Calculated properties

| Crystal | Space group | Case | Theory | Remark | Result |
|---|---|---|---|---|---|
| 4H-tin disulfide | #186 | Eu-for-Sn substitution | r2SCAN+rVV10 with HSE06 band edges | - | donor level (+/0) above Ev 0.35 eV; donor level (+/0) below Ec 1.80 eV; acceptor level (0/-) above Ev 0.88 eV; acceptor level (0/-) below Ec 1.27 eV |
| CoCl2·H2O | Pna21 | (110) surface, ending in H over H and O, from the bulk band edges | r2SCAN+U+rVV10 | - | ionization energy 6.6 eV |
| Ca3NbN3 | Cmcm | neutral N vacancy, site 8g at 0.2 0.62 0.25, N-rich | DFT-r2SCAN | - | formation energy of the unrelaxed defect 4.14 eV; change in total magnetization 1 μB |
| monoclinic CoSi₃P₃ | #4 | (102) facet, terminated by Si over P, from the bulk band edges | DFT-HSE06 | - | electron affinity (EA) 4.2 eV |
| Y5Ge0.75Si2.25 | P63/mcm | random alloy | DFT-r2SCAN | - | ΔHf -0.8 eV per atom |
| triclinic ordered Hf₀.₇₅Zr₀.₂₅O₂ | #2 | (102̄) facet, terminated by 4 O over 2 O, from the bulk band edges | DFT-r2SCAN | - | ionization energy 6.3 eV |
| orthorhombic indium(III) telluride | #44 | (130) facet, terminated by In over Te | r2SCAN+rVV10 | - | outward relaxation of surface In atoms relative to the slab center -2.05 Å |
| rhombohedral NaHoSe₂ | #166 | (101̄4) facet, terminated by NaHoSe₂ over NaHoSe₂ | r2SCAN+rVV10 | - | outward relaxation of surface Se atoms relative to the slab center 0.05 Å; outward relaxation of surface Na atoms relative to the slab center 0.02 Å; outward relaxation of surface Ho atoms relative to the slab center -0.20 Å |
| tetragonal IrAu₄Zn₅ | #123 | (001) facet, terminated by a half-occupied layer of Zn over Au, Zn, Au, Zn and Ir | DFT-r2SCAN | - | vacuum work function 4.3 eV |
| hexagonal La₃CuSiSe₇ | #173 | self-trapped hole (STH) | r2SCAN+rVV10 | - | self-trapping energy 0.02 eV; trap level above the valence band edge 0.37 eV; lattice distortion energy 0.35 eV |
| WO3 | Pbcn | interstitial Li | DFT-HSE06 | - | donor level (+/0) above Ev 2.88 eV; donor level (+/0) below Ec 0.00 eV |
| HfZrO4 | Pc | Zr vacancy, an ordered alloy | PBE0 | v_Zr can rearrange into a lower defect | metastable triple acceptor level (2-/3-) above Ev 2.47 eV; metastable transition level (3-/4-) above Ev 2.17 eV |
| Ti4O5 | I4/m | neutral Ti vacancy, Ti-rich | r2SCAN+U | - | change in total magnetization 2 μB |
| hexagonal Tb₃CuSnS₇ | #173 | Tb on the Sn site, in the growth limit that most favours this defect | r2SCAN with HSE06 band edges | further charges may be stable | formation energy (EF = Eg/2) 1.40 eV |
| triclinic Na₂SiO₂(OH)₂·4H₂O | #2 | O vacancy, 2i site at (0.38, 0.15, 0.16), under the growth conditions most favorable for the defect | r2SCAN+rVV10 with HSE06 band edges | further charges may be stable | formation energy (EF = Eg/2) 2.41 eV |
| monoclinic AsSe₂ | #5 | Cl-for-Se substitution, Wyckoff 4c, x = 0.17, y = 0.79, z = 0.85, in the chemical potential limit that most favors the defect | r2SCAN+rVV10 with HSE06 band edges | - | formation energy (EF = Eg/2) 0.95 eV |